Simulation summary

[HSEsol] Cr4SnS8 (chromium tin sulfide) (space group F-43m), parallel spin configuration: maximum local spin moment = 3.020 μB
[AM05] Al3CdBi (space group P21/m): mean density of states in a window of roughly ±0.2 eV centred on EF = 0.444 states/eV per atom